DFT results

We ran PBEsol on Cd₃Mg₂STe₄ [No. 44] and found that its lowest Γ-point phonon frequency excluding acoustic modes (imaginary reported as negative) is 28.99 cm^-1.

We ran PET-MAD-S 1.6 (machine-learned potential) on RbK₂P [No. 225] and found that its longitudinal wave speed cL in a polycrystal is 3.285 km/s, its aggregate shear-wave velocity VS is 1.635 km/s and its θD^el is 172.3 K.